First-principles data

When a single Ir atom adsorbed at a close-packed step of Mo(110) is calculated with transition-state theory on r2SCAN+rVV10 (remark: this method missed its lab check on barriers; the slab's magnetism may be an artefact; the prefactor is assumed, and may be tenfold off), the rate per path of descending the step by exchange (25 °C) is 0.00056 s⁻¹, the rate per path of descending the step by exchange (100 °C) is 0.67 s⁻¹, the rate per path of descending the step by exchange (250 °C) is 2200 s⁻¹ and the rate per path of descending the step by exchange (400 °C) is 190000 s⁻¹. When a free-standing (111) film of 5 cation layers cut from monoclinic (P21/c) HfO2 (with 4 H2O taken up on each face per 49 Å² cell) is calculated with r2SCAN+rVV10 (remark: not checked against measurements), the mean cation Bader charge in cation layer 1 (counted from the surface, mean of both faces) is 2.66 e, the mean cation Bader charge in cation layer 2 (counted from the surface, mean of both faces) is 2.65 e and the mean cation Bader charge in cation layer 3 (counted from the surface, mean of both faces) is 2.65 e. We ran HISS on N on O's site in amorphous In-Ga-Zn oxide (In:Ga:Zn = 3:2:1) (at an O site originally bonded to Ga at 1.88 Å, Ga at 1.89 Å, In at 2.25 Å, In at 2.29 Å, Fermi level at the conduction band minimum, against ½N2 and ½O2) (remark: a learned potential made the glass; not checked against measurements, and a related check on crystals missed; a single hole may be bound too weakly; one site in one model) and found that its formation energy (charge 0) is 5.04 eV. We ran HSE06 ΔSCF on a Hf atom (bonded to 6 O at 1.92 to 2.28 Å; 2.9 Å from the defect's centre; 0.4 Å into the amorphous HfO2 from the interface) at interstitial H (charge +1; 2.1 Å into the amorphous SiO2 from the interface) in a stack of HfO2 on SiO2 (both amorphous) (remark: atoms' shifts narrowly missed their lab check; one small model of the interface; the frozen core made Hf's shifts 21% too large in test molecules) and found that its core-level Hf 4f binding-energy shift (relative to the same atom without the defect) is 0.71 eV. When an O atom (neighbours Ga at 1.82 Å (which has 4 O), Zn at 2.02 Å (5 O), In at 2.10 Å (6 O)) in amorphous InGaZnO4 (a-InGaZnO4) (defect-free quenched configuration #5, spectral broadening 1 eV, measured ZnO peak used as the energy calibration standard) is calculated with r2SCAN with half a core hole (remark: not checked against measurements; a learned potential made the glass), the peak cross-section of the O K-edge absorption (1st of 3 peaks) is 1.19 Mb, the peak cross-section of the O K-edge absorption (2nd of 3 peaks) is 1.00 Mb and the peak cross-section of the O K-edge absorption (3rd of 3 peaks) is 0.69 Mb. We ran rev-vdW-DF2//r2SCAN+rVV10 on the reaction Si-H* + SiH3(NSi2H6) → Si-NSi2H6* + SiH4 (ligand's swap with surface hydrogen) on dimerized silicon (100)-(2×1) with one Si–H bond per dimer atom (in-plane supercell area of 1.18 nm²) (remark: not checked against measurements; the saddle covers only part of the step) and found that its activation barrier (from the adsorbed state) is 1.54 eV, its transition-state energy (relative to the separated reactants) is 1.06 eV, its reverse barrier (from the adsorbed products) is 1.44 eV and its overall barrier (largest rise from any state to a later one, desorption included) is 1.54 eV. When the elementary step cyclo[CCH2CH2CHCHCH2CHCH]* + O* -> cyclo[CCCH2CH2CHCHCH2CH]* + OH* on the Rh(211) surface is calculated with optB88-vdW//rev-vdW-DF2 (remark: not checked against measurements), the reaction energy (each species adsorbed separately) is -0.24 eV. We ran r2SCAN on O interstitial in amorphous In-Zn-O (In:Zn = 1:1) (at a site where it rests at charge 0 as a peroxide ion, with O bonded to Zn at 1.97 Å, In at 2.33 Å, In at 2.40 Å, and O bonded to In at 2.17 Å, Zn at 2.35 Å, In at 2.38 Å) (remark: a learned potential made the glass; not checked against measurements, and a related check on crystals missed; a single hole may be bound too weakly; one site in one model) and found that its effective correlation energy U is -0.13 eV. When Cu_W in the outermost atomic layer of W(100) is calculated with rev-vdW-DF2 (remark: a whole plane shifted sideways, so it may depend on the slab's size), the height of Cu above the clean surface's top atoms is -0.07 Å, the displacement of Cu from the lattice site is 0.26 Å, the distance from Cu to the nearest W is 2.65 Å, the Bader charge of Cu is -0.25 e and the largest displacement of a host atom is 0.27 Å. We ran rev-vdW-DF2//r2SCAN+rVV10 on AlCl3 adsorbed on hydroxylated monoclinic ZrO2(-111), with 2.3 terminal OH, 2.3 bridging OH and 2.3 H2O per nm² (coverage 0.75 per nm², intact) (remark: not checked against measurements; distant slab atoms move, so it may depend on the cell's size; a bond of the surface opens) and found that its adsorption energy (against half a free Al2Cl6 molecule) is -2.36 eV. We ran ωB97M-V//ωB97X-D3(BJ) on the gas-phase dissociative ionization e⁻ + OsOCl2 → OsOCl⁺ + Cl + 2 e⁻ (remark: not checked against measurements; includes a large, rough spin-orbit shift; a ground state's spin is unsure) and found that its thermochemical threshold energy at 0 K is 13.12 eV. We ran rev-vdW-DF2 on Al(CH3CH(CH2)CH3)3I adsorbed on the Al-terminated Al3Ti(110) surface (remark: this method missed its lab check) and found that its formation energy (against Al(s), CH4(g), HI(g) and H2(g)) is 5.23 eV. When the gas-phase dissociation AlH(NMe2)2 → Al(NMe2)2 + H is calculated with r2SCAN-D4//ωB97X-D3(BJ) (remark: not checked against measurements), the bond dissociation energy at 0 K is 3.51 eV. When an O vacancy with added 2 H near the interface of amorphous Al2O3 on amorphous InGaZn4O7 (6.4 Å into the amorphous InGaZn4O7 from interface 1) is calculated with TASK (remark: one site in one model; the passivant doesn't stay bonded at the defect; a nearby site is lower; a lower state of another sort isn't counted; includes a wider rearrangement of the stack; the same calculation in HSE06 missed its lab check), the transition level above valence band of amorphous InGaZn4O7 (+4/+2) is 1.25 eV. We ran RPBE//r2SCAN+rVV10 on the reaction O-Ru(EtCp)* + O3 → O-Ru(EtCpO3)* (oxidant's insertion; following O-H* + Ru(EtCp)(dmpd) → O-Ru(EtCp)* + Hdmpd; the grafted Ru is bonded to one O and one OH of the surface; dmpd = 2,4-dimethylpentadienyl) on α-cristobalite SiO2(101) terminated by 4.9 non-geminal single silanol groups per nm² (A = 1.63 nm² per surface cell) (remark: not checked against measurements; its electronic state is in doubt; the surface has already gained unpaired spins) and found that its adsorption energy before reaction (negative if bound) is -0.53 eV. When substitutional Au on the Si site in zinc-blende GeSi (ordered approximant, net defect charge -1 e, 1×10²⁶ defects/m³, e-ph scattering omitted) is calculated with HSE06 (partly with r2SCAN force constants) + T-matrix and Boltzmann transport (remark: the same calculation in r2SCAN missed its lab check on dopants that give free carriers; rough, as its electronic state depends on the k-points; the real, disordered material conducts heat much less well; the force constants are rough), the mean phonon-defect scattering rate (0.5 THz) is 0.20 ns⁻¹, the mean phonon-defect scattering rate (1 THz) is 6.3 ns⁻¹, the mean phonon-defect scattering rate (1.5 THz) is 360 ns⁻¹, the mean phonon-defect scattering rate (2 THz) is 200 ns⁻¹, the mean phonon-defect scattering rate (3 THz) is 110 ns⁻¹ and the mean phonon-defect scattering rate (4 THz) is 95 ns⁻¹. When the reaction CH3C(CH2)CH2* → tmm* + H* on Si-terminated tetragonal WSi2(112) (tmm: trimethylenemethane) is calculated with optB88-vdW//rev-vdW-DF2 (remark: not checked against measurements), the reaction energy (each species adsorbed separately) is -0.27 eV. We ran ωB97M-V with measured sublimation enthalpies on the reaction IrH(PF3)4(g) + 1/6 CH3CH(CH3)OH(g) → Ir(s) + 4 PF3(g) + 1/2 CH4(g) + 1/6 H2O(g) (remark: this method missed its lab check) and found that its reaction enthalpy at 298 K is 2.03 eV. We ran r2SCAN-D4//ωB97X-D3(BJ) on the gas-phase dissociative ionization e⁻ + ZnCl(NMe2) → Zn(NMe2) + Cl⁺ + 2 e⁻ (remark: not checked against measurements) and found that its thermochemical threshold energy at 0 K is 17.56 eV. When the step Ti(N(CH3)2)* → Ti* + N(CH3)2* on the N/Ti-terminated TiN(100) surface is calculated with harmonic transition-state theory on optB88-vdW//rev-vdW-DF2 (remark: the same calculation in rev-vdW-DF2 missed its lab check on barriers; an earlier saddle may be higher), the log10 of the forward rate constant in s⁻¹ (200 °C) is -0.8, the log10 of the forward rate constant in s⁻¹ (300 °C) is 1.6, the log10 of the forward rate constant in s⁻¹ (400 °C) is 3.2 and the log10 of the backward rate constant in s⁻¹ (300 °C, per site at unit coverages) is 11.3. We ran r2SCAN+rVV10 on a neutral Sb atom on Si's site in H-saturated Si(001)-(2×1) with in-plane strain εxx = εyy = −1.5% (in-plane supercell area of 2.29 nm²) (remark: a state is metallic, and so sensitive to the k-mesh) and found that its Hirshfeld charge of the Sb atom (in the ninth atomic layer) is 0.15 e. When an isolated system of one neutral magnesium atom and one neutral tellurium atom (spin-polarized (unrestricted), lowest state found) is calculated with scalar-relativistic r2SCAN, the net number of unpaired spins (0.2 Å apart) is 0.00, the net number of unpaired spins (0.25 Å apart) is 0.00, the net number of unpaired spins (0.3 Å apart) is 2, the net number of unpaired spins (0.35 Å apart) is 2, the net number of unpaired spins (0.45 Å apart) is 2 and the net number of unpaired spins (0.5 Å apart) is 2. We ran r2SCAN+rVV10 on the etch step *Al + *NH2 + HCl(g) → *Al-Cl + NH3(g) (HCl turning NH2 into NH3) on AlN(0001) face with θ_NH2 = 3/4 and θ_NH3 = 1/4 on the topmost Al sites (simulation cell of 1.00 nm²) (remark: not checked against measurements; a higher saddle may lie on the way; a lower path may exist; the polar slab has an unscreened field; the saddle covers only a later part of the step; the saddle may be that of another motion) and found that its activation barrier (from the start of the path) is 1.32 eV and its transition-state energy (relative to the separated reactants) is 0.35 eV. We ran HISS on an Ga3≡N• dangling bond near the SiO2/polar GaN interfaces (0.8 Å into the GaN from interface 2, the N face, (000-1), of GaN against SiO2, total charge 0, reaction: N• + H2 → N-H + H) (remark: one path at one site in one model; a higher saddle may be missing; not checked against measurements) and found that its forward barrier is 0.62 eV and its reverse barrier is 1.10 eV. We ran r2SCAN on the 36 Zn atoms in amorphous mixed oxide of indium, gallium and zinc in the atomic proportions 1:1:2 (quenched structure 1, no defects) (remark: not checked against measurements; a learned potential made the glass) and found that its mean initial-state Zn 1s binding-energy shift (of the 30 bonded to 4 O, relative to the mean of all) is -0.04 eV and its mean initial-state Zn 1s binding-energy shift (of the 4 bonded to 5 O, relative to the mean of all) is -0.03 eV. We ran B2GP-PLYP-D3(BJ)//ωB97X-D3(BJ) on the gas-phase dissociative electron attachment e⁻ + Al(CH2tBu)Cl2 → AlCl2 + CH2tBu⁻ (remark: not checked against measurements) and found that its thermochemical threshold energy at 0 K is 3.35 eV. We ran ωB97M-V//PBE0-D3(BJ) on gaseous [V(NCO)4]2 (remark: a ground state's spin is unsure) and found that its ground-state spin multiplicity is 3. When a surface Ru atom (bonded to 9 Ru, and to Al of the adsorbate; level with the adsorbate-free surface's top heavy atom; one of 2 alike) beside reacted AlMeCl2 (split into CH3AlCl (on Ru) and Cl (on Ru)) on clean Ru(0001) (adsorbate coverage of 0.99 per nm²) is calculated with r2SCAN ΔSCF on r2SCAN+rVV10 geometries (remark: its lab check passed, but had no case like this; other products may be lower), the core-level Ru 3d5/2 binding energy (from the Fermi level, calibrated to one measured line) is 279.46 eV, the core-level Ru 3d5/2 binding-energy shift (relative to the substrate's own line) is -0.53 eV, the initial-state part of the Ru 3d5/2 shift (relative to the substrate's own line) is -0.48 eV and the final-state (screening) part of the Ru 3d5/2 shift (relative to the substrate's own line) is -0.05 eV. We ran HSE06 on r2SCAN geometries on a Zn atom (bonded to 4 O; 2.83 Å from the defect) at interstitial H (charge +1; as a hydroxyl; nearest metals Zn at 2.3 Å, Ga at 2.4 Å, Zn at 2.6 Å, Zn at 2.8 Å and Ga at 3.1 Å) in amorphous Ga-Zn-O with Ga:Zn = 2:1 (remark: such values missed their lab check; a learned potential made the glass) and found that its quadrupole coupling C_Q of ⁶⁷Zn is -15.6 MHz. We ran PBEsol on wz-AlN with Hf and compensating vacancies on 6.25% and 2.08% of the cation lattice sites, respectively ((0001) thin film under -3% biaxial strain, one quasirandom Al44Hf3N48 supercell, monodomain state) (remark: not checked against measurements) and found that its piezoelectric constant e33 is 1.16 C/m², its piezoelectric constant e31 is -0.74 C/m², its piezoelectric constant e15 is -0.58 C/m² and its piezoelectric constant e31,f of a clamped film is -1.09 C/m². We ran PBEsol on rescaled r2SCAN geometries on a free-standing (100) slab, 0.5 nm thick, of NbP [I41md] (3 ML thick) (remark: functionals differ widely on its moments) and found that its density of states at the Fermi level is 0.862 states/(eV atom). When an isolated pair of neutral S and Ba atoms (lowest electronic state found, positive if the Ba end is positive) is calculated with scalar-relativistic r2SCAN, the dipole moment (1.2 Å apart) is 1.79 D, the dipole moment (1.3 Å apart) is 1.67 D, the dipole moment (1.4 Å apart) is 1.85 D, the dipole moment (1.5 Å apart) is 1.84 D, the dipole moment (1.6 Å apart) is 1.40 D and the dipole moment (1.8 Å apart) is 2.97 D.